Computed values

Formula  Space group  Method  Remark  Result  lab value
F-43m SiC(110) on P42/nmc HfO2(100)  -  r2SCAN+rVV10 with HSE06 band edges  -  valence band offset of SiC with respect to HfO₂ 3.00 eV; conduction band offset of SiC with respect to HfO₂ -1.08 eV  the interface of HfO2 with SiC (4H): conduction band offset = 1.1 eV (HfO2's edge is the higher); the interface of SiC with HfO2 (amorphous): valence band offset = 1.74 eV (in size, film, approximate)
As₂Te₃ (100)/Ba₂CaWO₆ (101)  -  r2SCAN+rVV10  -  W_sep 0.451 J/m²; shortest distance across the interface 2.64 Å; interface dipole 1.55 eV  -
monolayer MoS2 on Ru(11-20)  -  r2SCAN+rVV10  the sheet didn't stay whole  unrelaxed separation energy per unit area 2.23 J/m²; equilibrium interlayer distance d_eq 1.94 Å; work function Φ of the contact 4.45 eV; ΔE_vac on adding the sheet 0.612 eV  -
LaMg6Ge2  C2/m  r2SCAN meta-GGA  -  mass of Al taken up in step 1 relative to initial sample mass 18.8 %  -